| crystal | symmetry | system | method | remark | result |
|---|---|---|---|---|---|
| aqueous-phase oxidation by HOCl of the Si-H bond in silicon modeled as a SiH(SiH₃)₂-H cluster | - | extra explicit H2O: 3, etchant: 1 mol/L, mechanism: one-step oxidation | B3LYP-D4/C-PCM | this method missed its lab check; only the oxidant's O transfer was searched, and its Cl transfer may be much faster | Gibbs energy change at 25 °C on going from the structure at the foot of the ωB97M-V barrier to the one at its top 112.3 kJ/mol |
| intermediate of the gas-phase ligand exchange Mo((CH3)3CN)2(N(CH3)2)2 + BH3 → MoH((CH3)3CN)2(N(CH3)2) + BH2N(CH3)2 | - | S = 0, new bonds formed and old bonds not yet broken | ωB97X-D3(BJ) | - | B-N internuclear distance for the bond formed in going from reactants to products 1.56 Å; B-N MBO (bond formed on reaction) 0.74 |
| initially bare Si(111), with adatoms and rest atoms (2×2), after adsorbing 1.3 Cl per nm² | - | 1.53 nm² cell | HSE06//r2SCAN+rVV10 | r2SCAN+rVV10 missed its lab check on level shifts | energy of the highest occupied electronic state in the slab's upper half, with the vacuum level at zero -4.96 eV; vacuum-referenced CBM projected on the upper half of the slab -4.45 eV |
| reaction AlH3(N(CH3)3)* → AlH2(N(CH3)3)* + H* on Rh(111) precovered with 2.5 Me-amd per nm² | - | 1.57 nm² cell, Me-amd: N,N'-dimethylacetamidinate | r2SCAN+rVV10//rev-vdW-DF2 | the same calculation in rev-vdW-DF2 missed its lab check on clean surfaces' barriers; the slab's lower magnetic state isn't used | transition-state energy relative to the gas-phase reactant -3.70 eV |
| zinc-blende gallium monoarsenide | No. 216 | Vac_Ga-Si_As associate, total magnetization (μB): 0 for q = -2, 1 for q = -3 | hybrid DFT (HSE06) | the pair isn't bound at some charges; such values missed their lab check | emission FWHM at 0 K for hole capture in charge state -3 0.11 eV |
| clean Ni(111) | - | ordered monolayer of the phosphonic acid C12H11O3P (R-PO(OH)2 → RPO3H* + ½ H2, R = biphenyl-4-yl), molecular coverage 3.21 nm⁻², 1 per periodic cell | rev-vdW-DF2 | this kind of calculation missed its lab check | monolayer height, measured from the uncoated surface's highest atom to the molecules' highest atom with H omitted 9.2 Å |
| elementary step IrO(hfac)* → hfac* + IrO* over Ir(100) | - | hfac: hexafluoroacetylacetonate | RPBE//rev-vdW-DF2 | the saddle is mainly another motion than the bond's breaking | activation energy from the adsorbed reactant 0.31 eV |
| non-crystalline In-Zn oxide of metal composition In:Zn = 5:1 | - | O atom (neighbours Zn at 2.01 Å (which has 4 O), In at 2.04 Å (6 O), Zn at 2.07 Å (4 O), In at 2.11 Å (6 O)), defect-free, melt-quenched sample 6, broadened by 1 eV, energy scale aligned to the experimental peak of ZnO | r2SCAN with half a core hole | not checked against measurements; a learned potential made the glass | oxygen K-edge photoabsorption cross section at peak 1 of 2 0.88 Mb; O K-edge XAS peak cross-section (peak 2 of 2) 1.07 Mb |
| hydrogen at an interstitial site near the junction of monoclinic-phase ZrO₂(001) and amorphous SiO₂ | - | within amorphous SiO₂, 1.5 Å off interface 1, attached to 1 O in charge state q = +1, to 1 Si in charge state q = -1 | TASK | one site in one model; a metastable level in HSE06; includes a wider rearrangement of the stack; the H stays a proton, with its electrons on the stack's own atoms; the same calculation in HSE06 missed its lab check | thermodynamic transition level ε(0/-1) referenced to the valence band maximum of monoclinic ZrO₂ 2.26 eV |
| Ga-doped polar orthorhombic ZrO₂ (Pca2₁) with Ga on 6.25% of cation sites and charge-compensating vacancies on 1.56% of O sites | - | biaxially strained (-2%) (001) film, single Zr₃₀Ga₂O₆₃ SQS, coherent polarization reversal, O-crossing path through Pbcm (cation planes traversed) | DFT (PBEsol) | the same calculation in r2SCAN+rVV10 missed its lab check; real films switch at far lower fields | intrinsic coercive field from the maximum slope of the switching path, forward 13.5 MV/cm; backward-switching intrinsic Ec, from the steepest gradient of the energy–polarization path 11.1 MV/cm |
| bilayer of one H-MoTe₂ layer on one polar CuBiP₂S₆ layer | - | √3×√3 on 1×1 cells, rotated by 30°, the polar layer strained to fit, the polar layer's dipole towards H-MoTe2, which lies on its side with the Cu | optB86b-vdW | not checked against measurements | valence band offset (H-MoTe2's edge minus the polar layer's) 0.865 eV; valence band edge of H-MoTe2 relative to the vacuum below the polar layer -5.382 eV; conduction band offset (H-MoTe2's edge minus the polar layer's) -0.015 eV; conduction band edge of H-MoTe2 relative to the vacuum below the polar layer -4.222 eV |
| 4H-carborundum | No. 186 | vanadium-for-Si substitution adjacent to a Mg-for-Si substitution, 4H host, +1 charge state, spin-1 center at hexagonal and quasi-cubic Si sites, symmetry close to Cs | hybrid DFT (HSE06) | - | combined contribution of all carbon atoms to the net spin magnetisation 1.85 electrons; combined contribution of all magnesium atoms to the net spin magnetisation 0.10 electrons; combined contribution of all silicon atoms to the net spin magnetisation 0.07 electrons; combined contribution of all vanadium atoms to the net spin magnetisation -0.02 electrons |
| transition state for the gas-phase protolysis reaction SiHI₂CH₃ + HI → SiHI₃ + CH₄ | - | singlet PES | ωB97X-D3(BJ) | - | breaking silicon–carbon bond distance 2.13 Å; Mayer bond order of the breaking Si–C bond 0.61; breaking hydrogen–iodine bond distance 2.14 Å; Mayer bond order of the breaking H–I bond 0.32; forming Si–I bond length 2.93 Å; Mayer bond order between the bond-forming Si and I atoms 0.54 |
| Al_S defect in a free-standing 1T-HfS₂ monolayer | - | - | r2SCAN+rVV10+SOC | a shallow level, mostly set by the cell's size; depends on the cell's size; such values missed their lab check | (0/1+) donor level above the valence band 1.25 eV; (0/1+) donor level below the conduction band 0.31 eV; vacuum-aligned ε(+1/0) -5.39 eV |
| GaAlAs2 (P-4m2) with Zn on 12.5% of the Ga sites (1.4×10²¹ cm⁻³) | - | ordered alloy, periodic array of neutral dopants, at the undoped r2SCAN lattice | DFT (r2SCAN) | not checked against measurements | average relative lattice constant change expected on relaxing the supercell -0.043 %; c-axis lattice strain upon cell relaxation -0.031 %; strain normal to the c axis if the cell were allowed to relax -0.049 %; Δa/a per unit doping concentration -0.32 Å³; calculated ΔEg from dopant-induced strain only 0.004 eV |
| non-crystalline In-Ga oxide of metal composition In:Ga = 1:2 | - | O atom (bonded to 2 In and 1 Ga; 2.08 Å from the defect) at an O vacancy with two H 3.5 and 4.1 Å away (charge 0; as two H on metals; the missing O was bonded to 1 In and 2 Ga; the metals nearest to the vacant site are Ga at 2.0 Å, In at 2.0 Å, Ga at 2.3 Å, In at 3.0 Å and In at 3.5 Å) | DFT (r2SCAN) | not checked against measurements; a learned potential made the glass; with the core hole its sign may differ | O 1s binding energy shift in the initial-state approximation, relative to the O mean in the pristine film 0.33 eV; O 1s binding energy shift without final-state effects, relative to the same atom in the absence of the defect 0.09 eV |
| Gd-doped polar orthorhombic Hf₀.₅Zr₀.₅O₂ (Pca2₁) with Gd on 12.5% of cation sites and charge-compensating vacancies on 3.12% of O sites | - | biaxially strained (+2%) (001) film, single Hf₁₄Zr₁₄Gd₄O₆₂ SQS, coherent polarization reversal, O-crossing path through Pbcm (cation planes traversed) | DFT (LDA) | the same calculation in r2SCAN+rVV10 missed its lab check; real films switch at far lower fields | intrinsic coercive field from the maximum slope of the switching path, forward 17.7 MV/cm; backward-switching intrinsic Ec, from the steepest gradient of the energy–polarization path 27.1 MV/cm |
| non-crystalline Ga-Zn oxide of metal composition Ga:Zn = 1:2 | - | O atom (bonded to 1 Ga and 2 Zn; 2.92 Å from the defect) at an O vacancy holding one H (charge +1; as H on metal; the missing O was bonded to 1 Ga and 2 Zn; nearest metals Ga at 1.8 Å, Zn at 1.9 Å, Zn at 2.6 Å, Zn at 3.4 Å and Ga at 3.4 Å) | HSE06 on r2SCAN geometries | such values missed their lab check; a learned potential made the glass | ¹⁷O QCC (C_Q) 5.48 MHz |
| OH-terminated amorphous InGaZnO₄ (6.9 OH nm⁻²) | - | Zr atom (in C4H12N2Zr; bonded to 2 N, and to 3 O of the surface) of the adsorbed product of the step O-H* + O-Zr(NMe2)3* → (O)2Zr(NMe2)2* + HNMe2 (earlier: Zr(NMe2)4 binds at O-H and loses NMe2 as HNMe2), adsorption density 0.86 nm⁻² | r2SCAN ΔSCF on r2SCAN+rVV10 geometries | its lab check passed, but had no case like this; one small patch, and a learned potential made the glass; the surface is metastable, as it has a lower form; its calibration, in a metal, may not carry over; the product may have lower forms; less sure for a transition metal in a compound | Zr 3d5/2 BE (vs. E_vac of the adsorbate-free surface, one-point calibration to experiment) 185.33 eV |
| amorphous Ga-Zn oxide (Ga:Zn = 1:1) | - | Zn atom (bonded to 4 O; 2.90 Å from the defect) at an O vacancy holding two H (charge +2; as one H on metal and a hydroxyl; the missing O was bonded to 2 Ga and 1 Zn; nearest metals Ga at 1.5 Å, Zn at 2.4 Å, Ga at 2.5 Å, Zn at 3.1 Å and Zn at 3.3 Å) | HSE06 on r2SCAN geometries | such values missed their lab check; a learned potential made the glass | C_Q (e²qQ/h) of ⁶⁷Zn 21.4 MHz |
| GeSe₂ in the amorphous state | - | reaction Ge-Se + H2O → Ge-OH + H-Se of one molecule with one Ge-Se bond, after reaction at a typical 2.39 Å bond between the Ge under attack (4 Se neighbors) and the leaving Se (2 Ge neighbors, bond angle 78°) | r2SCAN+rVV10 | a learned potential made the glass | net atomic charge on the attacked Ge (Bader) 1.35 e; q_Bader(leaving Se) -0.18 e; Bader charge q of the O from the incoming molecule -1.24 e; transferred-H Bader charge -0.04 e |
| monoclinic HfO2 | P21/c | Ba on Hf's site next to F on O's site, charge 0, spin 1/2, on the O site with 3 Hf at a mean 2.08 Å, about C1 symmetry, nucleus: Hf with 8 O at 2.04 to 2.88 Å, 2.16 Å from the atom with the most spin | PBEsol on HSE06 geometries | this charge is never the stable one | Voronoi spin population of the atom -0.005 electrons |
| bare AlN(112̄0) | - | reaction AlCl3(g) → AlCl2* + Cl* (dissociative adsorption; AlCl2 goes to the N atom and Cl to the Al atom) at two bonded surface atoms (bare Al and bare N), simulation cell of area 1.07 nm² | r2SCAN+rVV10 | its k-points omit Γ, so the gap may be too wide | pre-reaction HOMO level of the slab relative to E_vac -6.06 eV; slab ε_LUMO referenced to the vacuum level (before reaction) -2.03 eV |
| ZrSi₂ (zirconium disilicide) | No. 63 | unsupported 4.71-nm-thick nanosheet with (010) faces, made, 31 atomic planes, both surfaces ending in Si 2.14 Å above the adjacent Zr plane as cut | DFT (r2SCAN) | this method missed its lab check on elements' work functions | Φ 5.37 eV |